DFT results

We ran r²SCAN on AlMn2Ge (space group P4/mmm) and found that its D_calc is 5.98 g/cm^3, its E_hull (compound itself excluded from the hull) is 80 meV/atom, its energy of cohesion is 3.64 eV/atom and its N(EF) is 0.55 per eV per atom.

When Ga2Mg2PN5 (space group P1) is calculated with r2SCAN+rVV10, the D_calc is 4.35 g/cm^3, the E_hull (compound itself excluded from the hull) is 17 meV/atom and the energy of cohesion is 4.70 eV/atom.

We ran r²SCAN on Sc2Ge5 (space group Imma) and found that its D_calc is 5.20 g/cm^3, its E_hull (compound itself excluded from the hull) is 27 meV/atom, its energy of cohesion is 4.41 eV/atom and its N(EF) is 0.30 per eV per atom.

We ran r2SCAN+rVV10 on ZnCuMnP2 (space group Pnma) and found that its D_calc is 5.36 g/cm^3, its E_hull (compound itself excluded from the hull) is 60 meV/atom, its energy of cohesion is 3.57 eV/atom and its N(EF) is 0.20 per eV per atom.

When TaIrRuSe6 (space group P-31c) is calculated with r2SCAN+rVV10, the D_calc is 8.82 g/cm^3, the E_hull (compound itself excluded from the hull) is 232 meV/atom, the energy of cohesion is 4.77 eV/atom and the N(EF) is 0.42 per eV per atom.

When MgVO2 (space group I41/amd) is calculated with r2SCAN+U, the D_calc is 4.58 g/cm^3 and the E_hull (compound itself excluded from the hull) is 9 meV/atom.

We ran r2SCAN+D4 on hexagonal Ge2Sb2Te5 (space group P-3m1) and found that its D_calc is 6.17 g/cm^3, its E_hull (compound itself excluded from the hull) is 30 meV/atom and its N(EF) is 0.05 per eV per atom. Measurements on Ge2Sb2Te5 (P-3m1) find a density of 6.441 g/cm³ (trigonal, X-ray density).

We ran r²SCAN on Hf2ScN (space group C2/m) and found that its D_calc is 10.17 g/cm^3, its E_hull (compound itself excluded from the hull) is 16 meV/atom, its energy of cohesion is 6.47 eV/atom and its N(EF) is 0.41 per eV per atom.

When Hf2TiC3 (space group P-3m1) is calculated with r²SCAN, the D_calc is 10.40 g/cm^3, the E_hull (compound itself excluded from the hull) is 40 meV/atom, the energy of cohesion is 7.72 eV/atom and the N(EF) is 0.13 per eV per atom.

We ran r²SCAN on Ge2B2O7 (space group C2) and found that its D_calc is 3.57 g/cm^3, its E_hull (compound itself excluded from the hull) is 36 meV/atom and its energy of cohesion is 5.75 eV/atom.

When ZnNi2B2 (space group Cmmm) is calculated with r²SCAN, the D_calc is 7.47 g/cm^3, the E_hull (compound itself excluded from the hull) is 65 meV/atom, the energy of cohesion is 4.78 eV/atom and the N(EF) is 0.24 per eV per atom.

When ScIrS3 (space group P21/c) is calculated with r2SCAN+rVV10, the D_calc is 6.23 g/cm^3, the E_hull (compound itself excluded from the hull) is 141 meV/atom and the energy of cohesion is 5.43 eV/atom.

We ran r2SCAN+U on Mo19O49 (space group P1) and found that its D_calc is 3.59 g/cm^3 and its E_hull (compound itself excluded from the hull) is 41 meV/atom.

When TiGa3Si2 (space group Pmmn) is calculated with r²SCAN, the D_calc is 5.39 g/cm^3, the E_hull (compound itself excluded from the hull) is 95 meV/atom, the energy of cohesion is 3.94 eV/atom and the N(EF) is 0.33 per eV per atom.

We ran r²SCAN on Ga3Mn3Mg4Ge2 (space group P-6m2) and found that its D_calc is 4.87 g/cm^3, its energy of cohesion is 2.76 eV/atom and its N(EF) is 0.461 per eV per atom.

We ran r2SCAN+rVV10 on Ni2La2Te5 (space group C2) and found that its D_calc is 7.19 g/cm^3, its E_hull (compound itself excluded from the hull) is 42 meV/atom, its energy of cohesion is 4.52 eV/atom and its N(EF) is 0.34 per eV per atom.

We ran r²SCAN on AlHg3CuO5 (space group P21) and found that its D_calc is 8.67 g/cm^3, its E_hull (compound itself excluded from the hull) is 18 meV/atom and its energy of cohesion is 3.47 eV/atom.

We ran r²SCAN on Nb5N4 (space group I4/m) and found that its D_calc is 8.28 g/cm^3, its E_hull (compound itself excluded from the hull) is 115 meV/atom, its energy of cohesion is 6.83 eV/atom and its N(EF) is 0.47 per eV per atom.

We ran r²SCAN on V4PtN3 (space group P63/mmc) (ISPIN = 1) and found that its D_calc is 9.20 g/cm^3, its energy of cohesion is 5.87 eV/atom and its N(EF) is 0.746 per eV per atom.

We ran r²SCAN on Al2Si (space group P4/mmm) and found that its D_calc is 2.53 g/cm^3, its E_hull (compound itself excluded from the hull) is 203 meV/atom, its energy of cohesion is 3.75 eV/atom and its N(EF) is 0.34 per eV per atom.

When Sn3Ta2Hf (space group Fmmm) is calculated with r²SCAN, the D_calc is 11.81 g/cm^3, the E_hull (compound itself excluded from the hull) is -16 meV/atom, the energy of cohesion is 5.53 eV/atom and the N(EF) is 0.18 per eV per atom.

When NbFeCuO6 (space group P42nm) is calculated with r2SCAN+U, the D_calc is 5.41 g/cm^3, the E_hull (compound itself excluded from the hull) is 143 meV/atom and the N(EF) is 0.14 per eV per atom.

When VNb2N3 (space group P-6m2) is calculated with r²SCAN, the D_calc is 7.56 g/cm^3, the E_hull (compound itself excluded from the hull) is 58 meV/atom, the energy of cohesion is 6.60 eV/atom and the N(EF) is 0.23 per eV per atom.

When Zr9CoPd9Pb8Bi (space group P31m) is calculated with r²SCAN, the D_calc is 10.13 g/cm^3, the E_hull (compound itself excluded from the hull) is 55 meV/atom, the energy of cohesion is 4.76 eV/atom and the N(EF) is 0.24 per eV per atom.